Crystal & Symmetry & System & Theory & Remark & γ_surf [J m-2] \\
\hline
orthorhombic Ag7Al3 (031) surface & No. 38 & - & DFT (r2SCAN) & - & 1.0 \\
ZrPtGe & Pnma & (210) surface & DFT (r2SCAN) & - & 1.6 \\
trigonal MgAl2Si2 (20-21) surface & No. 164 & - & DFT (r2SCAN) & - & 0.8 \\
monoclinic Hg2Cd2ZnSe5 (10-1) surface & No. 5 & - & r²SCAN+rVV10 & - & 0.4 \\
rhombohedral RbIrS2 (10-14) surface & No. 166 & - & r²SCAN+rVV10 & - & 0.7 \\
LiNbO3-type ZnTiO3 (11-26) surface & No. 161 & - & DFT (r2SCAN) & - & 1.3 \\
hexagonal Ti3ZnC2 (0001) surface & No. 194 & - & DFT (r2SCAN) & - & 1.8 \\
tetragonal SrCu2O2 (100) surface & No. 141 & - & DFT (r2SCAN) & may be polar & 1.0 \\